Simulation summary

Ru (#225), under a constant hydrostatic pressure of 8 GPa, in tension along [111], other stresses relaxed, stress and strain counted from the hydrostatic state by r2SCAN meta-GGA (remark: past the first instability in r2SCAN) -> true tensile stress at 5% strain 28.5 GPa, true tensile stress at 7.5% strain 39.2 GPa, true tensile stress at 10% strain 47.3 GPa, true tensile stress at 12.5% strain 53.0 GPa, true tensile stress at 15% strain 56.5 GPa, true tensile stress at 17.5% strain 58.3 GPa
(0001) face of wurtzite-structure ZnO after hydroxylation, carrying 5.6 OH bridges per nm², surface O atom (bonded to H and Zn, and to Ga of the adsorbate; 0.6 Å above the adsorbate-free surface's top heavy atom) beside the adsorbed product of the step O-Ga(NMe2)2* + H2O → O-Ga(NMe2)(OH)* + HNMe2 (earlier: Ga(NMe2)3 monomer binds at O-H and loses NMe2 as HNMe2), coverage 0.92 per nm² by r2SCAN ΔSCF on r2SCAN+rVV10 geometries (remark: its lab check passed, but had no case like this; the slab has an unscreened polarization field; the product may have lower forms) -> O 1s core-level shift from the substrate line (final-state part only) 1.37 eV
interstitial oxygen close to the interface of SiO2 with the (11-20) face of 4H-SiC, 0.6 Å into the amorphous SiO2 from interface 1, bonded to 2 Si at charge +2, bonded to 2 Si at charge -2 by HSE06 hybrid DFT (remark: one site in one model; its rebonding leaves an atom further out short of a bond; the defect moves or rebonds away from this site; its depth differs with its charge; this method missed its lab check) -> effective correlation energy U_eff at charge state 0 2.05 eV
monolayer GeSe (SnS type), at -1% biaxial strain, in a form that is relaxed from a start with the two planes slid opposite ways, and the metals close together between the chalcogens, on the polar form's lattice by r2SCAN+rVV10 (remark: not checked against measurements; the gap closes away from the polar form, so it's sensitive to the k-mesh) -> ΔE vs. the polar structure -79.74 meV per 4-atom cell
wurtzite GaN (P63mc), B on Ga's site next to Cd on Ga's site, charge -1, C1 symmetry, local vibrational mode: the 2nd highest of 7 by r2SCAN meta-GGA (remark: may lie within the host's longitudinal optical band) -> modal KE fraction (N neighbour, 1.71 Å from defect B) 0.05, tilt of the defect B atom's oscillation direction away from the c-axis 41 deg
elementary step Rh(CH2CHCH2)3* → Rh(CH2CHCH2)2(CH2CHCH)* + H* on H-covered Rh(111) with 12.7 preadsorbed H atoms per nm², 1.57 nm² cell by rev-vdW-DF2 (remark: this method missed its lab check on clean surfaces' barriers; an adsorbed state may be short-lived) -> activation energy from the adsorbed reactant 0.57 eV
freestanding HfO2 membrane with (001) faces and 6 cation layers, derived from the antipolar orthorhombic Pbca polymorph, indexed on a 10.0 × 5.2 × 5.0 Å cell, bare, doped with 1 Si for Hf per 52 Å² cell, dopants in the second cation layer by one-shot HSE06 on r2SCAN+rVV10 orbitals and geometries (remark: the same calculation in r2SCAN+rVV10 missed its lab check; includes a lasting rearrangement of the host) -> segregation energy relative to the film center (negative = favorable) -1.386 eV per Si
Ni3Al (#221), Al randomly substituted for Ni, 5.8 per 100 lattice sites, or 8% of the Ni sites, begun with parallel moments, atoms at rest, averaged over directions, two spin channels in parallel by r2SCAN + Kubo-Greenwood on PBEsol geometries (remark: the extrapolation to zero broadening is over 20% unsure; spin mixing could raise it; spin-orbit coupling, which is left out, would probably raise it; any ferromagnetism of this host is weak, and may not be real; this functional tends to overestimate metals' moments) -> ρ_res 47.0 μΩ cm, ρ_res/c (c = defect concentration) 8.1 μΩ cm per % of sites
ZB GaAs, gallium–oxygen complex (Ga_As–O_As), charge 0, spin 1/2, about C1 symmetry, nucleus: As with 4 Ga at 2.44 to 2.60 Å, 3.8 Å from the atom with the most spin by PBEsol on HSE06 geometries -> C_Q(⁷⁵As) -15.8 MHz, net spin within the atom's Voronoi cell 0.024 electrons
single H atom on free-standing 1L h-BN with a one-ring hexavacancy by r2SCAN+rVV10 (remark: r2SCAN+rVV10 missed the one such barrier measured; the atom falls into the opening, which then holds it; leaving the opening costs more) -> penetration barrier through the sheet from the landing site 0.00 eV
V_As near the Al0.25Ga0.75As/GaAs(001) interface, with the Al0.25Ga0.75As pseudomorphic, 3.5 Å into the GaAs from interface 1, at a site bonded to 4 Ga by HSE06 hybrid DFT (remark: one site in one model; the defect moves or rebonds away from this site) -> integrated spin density in charge state -2 1 Bohr magnetons, closest Ga–Ga distance across the vacancy at charge -2 2.47 angstrom, largest Hirshfeld-projected spin on any one atom, an Ga atom, charge state -2 0.19 Bohr magnetons
CH3/CoAl(110) adsorption system (Al/Co-terminated, 3.3 CH2CHCH2/nm² preadsorbed), 0.91 nm² cell by rev-vdW-DF2 -> q_Bader(ads) -0.60 e, ΔΦ (after minus before adsorption) -0.18 eV, wavenumber of the stiffest harmonic adsorbate mode 2875 cm⁻¹
BN (#216), antisite boron on the nitrogen sublattice, charge +3, spin 1/2, about C1 symmetry, nucleus: B with 4 N at 1.53 to 1.61 Å, 2.32 Å from the atom with the most spin by HSE06 hybrid DFT (remark: this charge is never the stable one; in a test radical the isotropic part was over 25% off the all-electron value) -> principal ¹¹B hyperfine coupling constant of smallest magnitude 11.6 MHz, boron-11 HFC principal value (second largest in magnitude) 13.3 MHz, ¹¹B principal hyperfine component A_zz (largest in magnitude) 16.8 MHz, core-polarization correction to the ¹¹B Fermi-contact hyperfine coupling -0.66 MHz
cubic diamond (C), magnesium–tin complex (Mg_C–Sn_C), charge -2, atom: Sn with 6 C at 1.98 to 2.35 Å and 1 Mg at 2.29 Å, part of the defect by HSE06 ΔSCF on r2SCAN geometries (remark: such values missed their lab check, which had only other elements; one k-point can split like atoms by about 0.3 eV) -> Sn 3d core-level binding energy shift relative to substitutional Sn on the C site in charge state 0 -2.26 eV
alpha-Al2O3 (#167), nitrogen–vacancy complex (N_O–V_O), net spin 1 μB at charge +2 and 0 μB at charge +1, in a metastable form at charge +2 by HISS (remark: such values missed their lab check) -> free-to-bound emission linewidth at 0 K (electron capture in charge state +2) 0.81 eV
Si(110), with one H on each top Si atom, surface Si atom (bonded to 3 Si, and to F of the adsorbate; level with the adsorbate-free surface's top heavy atom) beside reacted NF3 (split into F2HN (with H from the slab, with no bond to the surface) and F (on Si)), coverage 0.80 per nm² by r2SCAN on r2SCAN+rVV10 geometries (remark: other products may be lower) -> ground-state q_Bader(Si) 0.69 e, Q_Bader of Si (final state, incl. core-hole charge) -0.38 e
amorphous oxide of In and Ga in the atomic ratio 2:1, In atom (bonded to 5 O; to 6 O without the defect; 2.34 Å from the defect) at an O vacancy (charge +2; the missing O was bonded to 3 In; nearest metals In at 2.2 Å, In at 2.3 Å, In at 2.5 Å, In at 3.4 Å and In at 3.4 Å) by r2SCAN meta-GGA (remark: such values missed their lab check, which had only other elements; a learned potential made the glass) -> quadrupole coupling constant C_Q of ¹¹⁵In 79 MHz, asymmetry parameter η of the electric field gradient tensor 0.64
amorphous GeSe2 network, reaction Ge-Se + HF → Ge-F + H-Se of one molecule with one Ge-Se bond, lowest found in a search over such bonds by PBE0-D3(BJ) on r2SCAN+rVV10 geometries (remark: barely checked against measurements; a learned potential made the glass; probably about 0.2 eV too low, to judge by coupled cluster on molecules) -> energy of the transition state with respect to the separated reactants (free molecule and glass) 0.43 eV
amorphous CaMgSi2O6, reaction Mg-O + HF → Mg-F + H-O of one molecule with one Mg-O bond, at one 2 Å bond picked for a low transition state, with the attacked Mg bonded to 5 O, and the leaving O to 1 Si, 2 Mg and 1 Ca at angles of 93°, 113° and 118° to the bond, in the product by r2SCAN+rVV10 (remark: a learned potential made the glass; other bonds change too; the molecule splits at another bond first; the attacked bond doesn't fully break) -> net Bader charge of the magnesium atom under attack 1.70 e, Bader effective charge of the departing O atom -1.54 e, Bader charge of the molecule-derived F -0.86 e, Bader charge on the transferred H atom 0.66 e
p(2×2) asymmetric-dimer reconstruction of clean Ge(100), C atom (in C2H5; bonded to 3 H and C) of reacted AlEt3 (split into C4H10Al (on Ge) and C2H5 (on Ge)), coverage 0.78 per nm² by r2SCAN ΔSCF on r2SCAN+rVV10 geometries (remark: its lab check passed, but had no case like this; other products may be lower) -> C 1s binding energy (referenced to the vacuum level of the adsorbate-free surface, calibrated to one measured line) 289.26 eV
amorphous oxide with a metal composition of In:Ga:Zn = 1:3:6, O atom (bonded to 2 Ga and 1 Zn; 3.16 Å from the defect) at an O vacancy (charge 0; the missing O was bonded to 2 Ga and 1 Zn; nearest metals Ga at 1.0 Å, Ga at 2.0 Å, Zn at 2.4 Å, Zn at 3.1 Å and Zn at 3.6 Å) by HSE06 on r2SCAN geometries (remark: such values missed their lab check; a learned potential made the glass) -> oxygen-17 quadrupolar coupling C_Q 5.33 MHz
the reaction AlH3(N(CH3)3)* → AlH3* + N(CH3)3* on Ir(111) precovered with 6.8 Cl per nm², 1.03 nm² cell by optB88-vdW//rev-vdW-DF2 (remark: the same calculation in rev-vdW-DF2 missed its lab check on clean surfaces' barriers; only an estimate, as no saddle converged) -> E_a,app (from the gas-phase reactant) -2.70 eV
Ni3Si (#221), bismuth diffusion via vacancies, starting from Bi on Ni's site and a vacancy of Ni, whose lowest pair has Bi moved to Si's site by RPBE on r2SCAN geometries (remark: the same calculation in r2SCAN missed its lab check; an upper bound) -> activation energy of diffusion at a fixed vacancy concentration 0.47 eV
VN (#187), silicon diffusion via vacancies, on V's site, paired with a vacancy of V by r2SCAN meta-GGA (remark: a structure wasn't relaxed in its final electronic state) -> Q_Bader(Si), lowest-energy state 2.81 e, magnetic moment of the silicon atom in the minimum-energy configuration 0.02 Bohr magnetons, ground-state relaxation volume 1.4 Å3, shortest Si–N interatomic distance in the most stable configuration 1.69 angstrom
amorphous oxide with a metal composition of In:Ga:Zn = 1:1:2, Zn atom (bonded to 4 O; 2.83 Å from the defect) at interstitial H (charge +1; as a hydroxyl; nearest metals Ga at 2.4 Å, Zn at 2.5 Å, Ga at 2.7 Å, Zn at 2.8 Å and In at 2.9 Å) by r2SCAN meta-GGA (remark: not checked against measurements; a learned potential made the glass; without the cell's charged background, about 0.2 eV higher per unit of positive charge; with the core hole its sign may differ) -> Zn 1s binding energy shift without final-state effects, relative to the Zn average in the defect-free film 0.08 eV, Zn 1s BE shift (initial state only, same atom, defective minus pristine) 0.24 eV
amorphous oxide of Ga and Zn in the atomic ratio 2:1, O atom (bonded to 1 Ga and 2 Zn; 3.38 Å from the defect) at an O vacancy holding one H (charge +1; as H on metal; the missing O was bonded to 3 Ga; nearest metals Ga at 1.7 Å, Ga at 2.1 Å, Ga at 3.0 Å, Ga at 3.0 Å and Zn at 3.1 Å) by r2SCAN meta-GGA (remark: not checked against measurements; a learned potential made the glass; without the cell's charged background, about 0.2 eV higher per unit of positive charge; with the core hole its sign may differ) -> O 1s binding energy shift without final-state effects, relative to the O average in the defect-free film -0.38 eV, O 1s BE shift (initial state only, same atom, defective minus pristine) 0.01 eV
cubic Y2O3, nitrogen–silicon complex (N_O–Si_Y), in its lowest form at each charge by r2SCAN meta-GGA (remark: not checked against measurements) -> P_min (q = 0), lowest principal value of the elastic dipole tensor P_ij (P > 0 for expansion) -14.1 eV, intermediate eigenvalue of the elastic dipole tensor in charge state 0 (positive for lattice expansion) -12.5 eV, highest principal component of the elastic dipole tensor, P_max (charge state 0, positive for expansion of the host) -9.1 eV
SiO2(101) (α-cristobalite, 4.9 single silanols/nm²), band of the bend of OH bonded to Hf and Zr (the highest in wavenumber of 3 such; one mode per cell) at the reacting site after the step Zr-O-H* + HfCl4 → Zr-O-HfCl3* + HCl (earlier: ZrCl4 binds at O-H and loses Cl as HCl, then H2O replaces the grafted group's Cl with OH, releasing HCl (three times)), 1.6 nm² cell by DFT (PBEsol) (remark: not checked against measurements; the product may have lower forms) -> infrared intensity per cell for polarization perpendicular to the surface 46 km/mol
amorphous oxide with a metal composition of In:Ga:Zn = 1:4:1, O atom (bonded to 2 Ga and 1 Zn; 2.83 Å from the defect) at an O vacancy (charge 0; the missing O was bonded to 2 Ga and 1 Zn; nearest metals Ga at 1.5 Å, Ga at 1.6 Å, Zn at 2.2 Å, Zn at 3.6 Å and Zn at 3.6 Å) by HSE06 on r2SCAN geometries (remark: such values missed their lab check; a learned potential made the glass) -> oxygen-17 quadrupolar coupling C_Q 4.90 MHz
(Al, P)-codoped t-HfO2 (P42/nmc) with dopants on 3.12% and 3.12% of cation sites, respectively, stress-free, one quasi-random Hf30AlPO64 cell by r2SCAN+rVV10 (remark: not checked against measurements; the tetragonal cell is distorted, and is tetragonal only on average) -> average high-frequency dielectric constant ε_∞ 4.65
gaseous SnMe3(CH2SiMe3), name: trimethyl(trimethylsilylmethyl)tin by binary-encounter-Bethe (BEB) theory on Hartree-Fock orbitals with an ωB97M-V threshold (remark: this method missed its lab check) -> maximum total EI cross section 27.4 Å²
zinc blende AlN with Be on 16.7% of the cation sites and Zr on 16.7% of the cation sites, stress-free, one quasi-random Al32Be8Zr8N48 cell by r2SCAN+rVV10 (remark: not checked against measurements; sensitive to the k-mesh or electronic state) -> relative energy with respect to the wurtzite phase 61.8 meV per formula unit